First-principles data

Formula, Symmetry, Functional, Remark, Mixing energy relative to Cd₂Hg₃STe₄ and Zn₂Hg₃STe₄ in the R3m structure [meV per atom]
monoclinic CdHg₃STe₄Zn, Cm, HSE, doubtful: it includes the strain energy of another functional's geometry, -1.623